Calculations on YTi3N4 (space group P63/mmc) with PET-OMAD-S (machine-learned potential) yield an elastic stiffness constant C44 of 167.8 GPa, a VRH Poisson's ratio of 0.243, a v_L (polycrystal) of 8.545 km/s, a polycrystalline shear wave velocity of 4.980 km/s and a θ_D from elastic constants of 756.2 K.
With MACE-MPA-0 (machine-learned potential), we obtain for CuCo3Al2 (space group P4/mmm) an elastic stiffness constant C44 of 137.3 GPa, a VRH Poisson's ratio of 0.281, a v_L (polycrystal) of 6.604 km/s, a polycrystalline shear wave velocity of 3.648 km/s and a θ_D from elastic constants of 534.9 K.
Calculations on ordered SrCd0.5Zn0.5OTe (space group P3m1, no. 156) with MACE-MPA-0 (machine-learned potential) yield an elastic stiffness constant C44 of 15.56 GPa, a VRH Poisson's ratio of 0.289, a v_L (polycrystal) of 3.450 km/s, a polycrystalline shear wave velocity of 1.878 km/s and a θ_D from elastic constants of 212.1 K.
Calculations on Ni2CuAl3 (space group P3m1, no. 156) (in the unit cell of Ni2AgAl3) with MACE-MPA-0 (machine-learned potential) yield an elastic stiffness constant C44 of 34.14 GPa, a VRH Poisson's ratio of 0.314, a v_L (polycrystal) of 4.754 km/s, a polycrystalline shear wave velocity of 2.475 km/s and a θ_D from elastic constants of 340.7 K.
Calculations on Sc3ZrIn2C2 (space group P-3m1, no. 164) with PET-OMAD-S (machine-learned potential) yield an elastic stiffness constant C44 of 44.03 GPa, a VRH Poisson's ratio of 0.238, a v_L (polycrystal) of 5.338 km/s, a polycrystalline shear wave velocity of 3.130 km/s and a θ_D from elastic constants of 394.1 K.
Calculations on KGaPbS4 (space group I-4, no. 82) with SevenNet-l3i5 (machine-learned potential) yield an elastic stiffness constant C44 of 8.72 GPa, a VRH Poisson's ratio of 0.299, a v_L (polycrystal) of 2.902 km/s, a polycrystalline shear wave velocity of 1.555 km/s and a θ_D from elastic constants of 162.9 K.
With PET-OMat-S (machine-learned potential), we obtain for NbW4Cr5 (space group P4/mmm, no. 123) an elastic stiffness constant C44 of 91.08 GPa, a VRH Poisson's ratio of 0.308, a v_L (polycrystal) of 5.595 km/s, a polycrystalline shear wave velocity of 2.948 km/s and a θ_D from elastic constants of 406.4 K.
With MACE-MPA-0 (machine-learned potential), we obtain for PbSiTeO6 (space group P-6c2, no. 188) an elastic stiffness constant C44 of 28.09 GPa, a VRH Poisson's ratio of 0.300, a v_L (polycrystal) of 5.175 km/s, a polycrystalline shear wave velocity of 2.764 km/s and a θ_D from elastic constants of 385.0 K.
Calculations on Ga3PAs2 (space group I-4m2) (on the lattice of In3PAs2) with PET-OMat-S (machine-learned potential) yield an elastic stiffness constant C44 of 31.15 GPa, a VRH Poisson's ratio of -0.031, a v_L (polycrystal) of 3.834 km/s, a polycrystalline shear wave velocity of 2.752 km/s and a θ_D from elastic constants of 290.0 K.
Calculations on Sn3Ge12Pb (space group P3m1, no. 156) with MACE-MPA-0 (machine-learned potential) yield an elastic stiffness constant C44 of 23.35 GPa, a VRH Poisson's ratio of 0.301, a v_L (polycrystal) of 4.062 km/s, a polycrystalline shear wave velocity of 2.165 km/s and a θ_D from elastic constants of 241.3 K.
Calculations on Mn4GeC2As (space group P-6m2, no. 187) with MACE-MPA-0 (machine-learned potential) yield an elastic stiffness constant C44 of 30.50 GPa, a VRH Poisson's ratio of 0.241, a v_L (polycrystal) of 4.310 km/s, a polycrystalline shear wave velocity of 2.517 km/s and a θ_D from elastic constants of 370.5 K.
With r²SCAN+rVV10, we obtain for Sc2CF2 (space group P-3m1, no. 164) an elastic stiffness constant C44 of 84.69 GPa, a polycrystalline shear wave velocity of 4.090 km/s and a θ_D from elastic constants of 585.3 K.
Calculations on GdOH (space group R-3m, no. 166) with MACE-MPA-0 (machine-learned potential) yield an elastic stiffness constant C44 of 59.95 GPa, a VRH Poisson's ratio of 0.283, a v_L (polycrystal) of 5.066 km/s, a polycrystalline shear wave velocity of 2.788 km/s and a θ_D from elastic constants of 390.1 K.
Calculations on Ga7NP6 (space group R3m, no. 160) with MACE-MPA-0 (machine-learned potential) yield an elastic stiffness constant C44 of 36.37 GPa, a VRH Poisson's ratio of 0.295, a theoretical Vickers hardness (H_v, empirical model) of 5.710 GPa, a v_L (polycrystal) of 5.583 km/s, a polycrystalline shear wave velocity of 3.010 km/s and a θ_D from elastic constants of 371.4 K.
With SevenNet-0 (machine-learned potential), we obtain for Sc2OsAg (space group P4/mmm, no. 123) an elastic stiffness constant C44 of 20.12 GPa, a VRH Poisson's ratio of 0.404, a v_L (polycrystal) of 3.894 km/s, a polycrystalline shear wave velocity of 1.564 km/s and a θ_D from elastic constants of 199.4 K.
With MACE-MPA-0 (machine-learned potential), we obtain for LaSc3O6 (space group R-3, no. 148) an elastic stiffness constant C44 of 43.15 GPa, a VRH Poisson's ratio of 0.285, a v_L (polycrystal) of 6.805 km/s, a polycrystalline shear wave velocity of 3.732 km/s and a θ_D from elastic constants of 510.2 K.
Calculations on Ag3GaTe4 (space group I-42m) with PET-OMat-S (machine-learned potential) yield an elastic stiffness constant C44 of 6.08 GPa and a VRH Poisson's ratio of 0.444.
With SevenNet-0 (machine-learned potential), we obtain for TiTaGe (space group I4/mmm, no. 139) an elastic stiffness constant C44 of 48.80 GPa, a VRH Poisson's ratio of 0.368, a v_L (polycrystal) of 4.802 km/s, a polycrystalline shear wave velocity of 2.192 km/s and a θ_D from elastic constants of 285.0 K.
With r2SCAN meta-GGA, we obtain for Rb3VSeTe3 (space group R3m, no. 160) an elastic stiffness constant C44 of 5.08 GPa.
Calculations on Ta3Ti5 (space group R32, no. 155) with MACE-MPA-0 (machine-learned potential) yield an elastic stiffness constant C44 of 39.49 GPa, a VRH Poisson's ratio of 0.404, a v_L (polycrystal) of 4.236 km/s, a polycrystalline shear wave velocity of 1.700 km/s and a θ_D from elastic constants of 219.7 K.
With PET-MAD-S 1.6 (machine-learned potential), we obtain for CsIF (space group I4/mmm) an elastic stiffness constant C44 of 3.55 GPa, a VRH Poisson's ratio of 0.337, a v_L (polycrystal) of 2.457 km/s, a polycrystalline shear wave velocity of 1.217 km/s and a θ_D from elastic constants of 125.1 K.
With SevenNet-0 (machine-learned potential), we obtain for Mg4RuCu3 (space group P4/mmm, no. 123) an elastic stiffness constant C44 of 45.24 GPa, a VRH Poisson's ratio of 0.368, a v_L (polycrystal) of 4.835 km/s, a polycrystalline shear wave velocity of 2.211 km/s and a θ_D from elastic constants of 298.1 K.
Calculations on LiSbSe2 (space group R-3m, no. 166) (in the unit cell of InSbSe2) with PET-OMat-S (machine-learned potential) yield an elastic stiffness constant C44 of 2.76 GPa, a VRH Poisson's ratio of 0.309, a v_L (polycrystal) of 2.459 km/s, a polycrystalline shear wave velocity of 1.292 km/s and a θ_D from elastic constants of 141.5 K.
Calculations on Mg2Hf2Zr (space group I4/mmm, no. 139) with PET-OMat-S (machine-learned potential) yield an elastic stiffness constant C44 of 58.40 GPa, a VRH Poisson's ratio of 0.281, a v_L (polycrystal) of 3.904 km/s, a polycrystalline shear wave velocity of 2.154 km/s and a θ_D from elastic constants of 253.1 K.